At the r2SCAN+rVV10 level, HI on a clean silicon (100) surface, p(2×2) reconstruction with asymmetric (buckled) dimers (molecularly adsorbed at 0.85 per nm²) (remark: at best metastable, as a reacted form is lower in r2SCAN+rVV10) shows a slab deformation energy of 0.01 eV, a ΔE_def of the adsorbate of 0.00 eV, an adsorbate-surface interaction energy E_int at the adsorbed geometry of -0.25 eV, a nonlocal correlation contribution to the adsorption energy (dispersion) of -0.13 eV, a change in zero-point energy upon adsorption of 0.03 eV and a highest harmonic wavenumber of the adsorbate of 2176 cm^-1.

At the r2SCAN+rVV10 level, trimethylsiloxy-functionalized α-cristobalite SiO₂(101) (2.4 OSiMe3 and 2.4 OH per nm²) with adsorbed H₂O₂ (molecularly adsorbed at 0.61 per nm²) (remark: one of several forms of this termination; at best metastable, as a reacted form is lower in r2SCAN+rVV10) shows a slab deformation energy of 0.13 eV, a ΔE_def of the adsorbate of 0.07 eV, an adsorbate-surface interaction energy E_int at the adsorbed geometry of -1.03 eV, a nonlocal correlation contribution to the adsorption energy (dispersion) of -0.19 eV, a change in zero-point energy upon adsorption of 0.08 eV and a highest harmonic wavenumber of the adsorbate of 3542 cm^-1.